DFT results

Formula & Symmetry & System & Method & Result \\
\hline
CuRuBr₆ & C2/m & - & rVV10 & largest single-site spin moment (m_max) 1.208 Bohr magnetons \\
cubic SrTiO₃ & - & substitutional Br on the O site (Br_{O}), site fraction 1/24 & GGA-PBEsol & substitution energy 5.7 eV \\
PbGe₂Br₆ & C2/m & 2D form, 2 monolayers & HSE & E_vac − E_CBM 4.0 eV \\
(11-20) CaZnSbH surface & R-3m & 10.8 Å thick layer & HISS+SOC & computed VBM–CBM gap 1.6 eV \\